Computed values

nitratine (NaNO3) [R-3c] | hybrid DFT (HSE06) | theoretical E$_{gap}$ 5.16 eV
Zn$_{2}$PN$_{3}$ [Cc, No. 9] | AFQMC on cohesion (with the RPA's size correction) | cohesive energy from auxiliary-field quantum Monte Carlo 4.00 eV/atom | correlation fraction of the cohesive energy (E$_{coh}$^corr/E$_{coh}$) 52 %
Sr$_{2}$Ge$_{2}$Si [P4$_{1}$2$_{1}$2, No. 92] | DFT (r2SCAN) | volume per atom 27.9 Å3/atom
TiMoSe2S2 [P3m1] | r²SCAN+rVV10 | volume per atom 20.2 Å3/atom
FePdAs$_{3}$Se [P2$_{1}$, No. 4] | DFT (PBEsol) | K$_{0}$ 136 GPa
Zn2GeN2 [P1], no spin | DFT (r2SCAN) | ρ$_{calc}$ 6.24 g cm⁻³ | cohesive energy (E$_{coh}$) 3.50 eV/atom | electronic DOS g(E$_{F}$) 0.07 per eV per atom
ScCr$_{2}$Zn [P4/nmm, No. 129], compare: mixture | RPBE against the same mixture relaxed again | RPBE reaction energy for formation from the competing phases 132 meV per atom
CuZr2MoN4 [C2] | DFT (r2SCAN) | ρ$_{calc}$ 6.68 g cm⁻³ | E$_{compound}$ − E$_{competing}$ phases 94 meV per atom | cohesive energy (E$_{coh}$) 6.13 eV/atom | electronic DOS g(E$_{F}$) 0.10 per eV per atom
Co3Pt4Sb [I4/mmm] | r²SCAN with spin-orbit coupling, self-consistent | MAE per unit volume K in r2SCAN with self-consistent spin-orbit coupling -1.47 MJ/m³ | self-consistent r2SCAN magnetic anisotropy energy per magnetic atom -0.356 meV
ScGaO [R$\bar{3}$m, No. 166] | DFT (r2SCAN) | volume per atom 15.7 Å3/atom
CoNiPd6Si4 [P-62m] | DFT (r2SCAN) | volume per atom 13.5 Å3/atom
Na$_{4}$Mg$_{4}$Pb$_{3}$ [I4/mmm, No. 139] | DFT (r2SCAN) | theoretical E$_{gap}$ 0.00 eV
Fe$_{3}$In$_{5}$O$_{12}$ [P$\bar{6}$m2, No. 187] | DFT (r2SCAN) | spin-spiral stabilization energy relative to the most stable collinear configuration 7.4 meV per magnetic atom | turn angle per unit length of the magnetic spiral 712 ° per nm | spin-spiral period length 2π/q 5 Å | angle away from parallel or antiparallel alignment for the spiral's nearest rotating spins 60 °
RhZn3Sb3 [P21/m] | r²SCAN+rVV10 | magnetic moment 0.00 μB/atom
HfVO$_{3}$ [Pnma, No. 62] | r²SCAN+U (remark: the magnetic order is undecided) | largest local moment 2.25 μB | saturation magnetization 0.60 T | energy change from FM to the most stable non-FM ordering -0.1 meV per magnetic atom
Cr$_{2}$CuAs$_{2}$ [Cmcm, No. 63] | r²SCAN+rVV10 | magnetic moment 0.00 μB/atom